Calculated properties

r²SCAN run on Zr₅Sb₃N(101̄0) slab (space group P6₃/mcm) finished: molecular H₂ adsorption energy (DFT, r2SCAN) = -0.24 eV